DFT results

According to r2SCANh, trigonal Mg2ZnSb2 (No. 156) (remark: doubtful) has a theoretical widest gap in the density of states around EF of 0.554 eV and a theoretical E_gap (HOMO-LUMO) of 0.554 eV.

According to r2SCAN+rVV10, As incorporated on the P sublattice (site 2 of 2) in monoclinic P2WO8 (No. 12) (1-in-8 replacement) has a theoretical widest gap in the density of states around EF of 2.567 eV and a theoretical E_gap (HOMO-LUMO) of 2.567 eV.